compound	symmetry	system	method	surface energy σ [J/m^2]
(11-20) delafossite CoO2Pd surface	R-3m	slab thickness = 4.2 Å	PBE	1.57